Simulation summary

- orthorhombic dimanganese boride in Fddd, no. 70: DFT-r2SCAN bulk modulus B0 221 GPa
- Zn4BeS5 in I-4m2: DFT-HSE06 calculated direct band gap 3.76 eV
- orthorhombic cobalt ditelluride: DFT-r2SCAN largest atomic magnetic moment 1.17 μ_B, net magnetization 0.17 T, Fermi-level spin polarization magnitude 100 %, E(lowest non-FM order) − E(FM) 86 meV per magnetic atom
- silicon monoarsenide in R3m, no. 160: DFT-r2SCAN shear modulus of elasticity 21 GPa, Young's modulus E 50 GPa
- La₂Mn₃Cu₉Sb₇ in P6̄, no. 174: PBEsol+DMFT at 600 K with a fixed double counting, paramagnetic DMFT spectral gap in the paramagnetic state 0.0 eV, largest unscreened (instantaneous) local moment along one axis within DMFT 3.89 μ_B, largest long-lived local moment along one axis in paramagnetic DMFT 3.81 μ_B
- Mn4Al11 in P-1: DFT-r2SCAN magnetization M 0.1 μ_B/atom
- shandite-type Ni₃In₂Se₂, compare: mixture: LDA against the same mixture relaxed again E(compound) − E(competing-phase mixture) in DFT-LDA -94 meV per atom
- Ru₄Ir₅ in R3̄m, no. 166, (101̄7) surface: DFT-r2SCAN E_surf 2.7 J m-2